Computed values

## Ba6Mg7F26 (space group Immm)
r2SCAN+rVV10 results
formation energy per atom: -4.06 eV atom⁻¹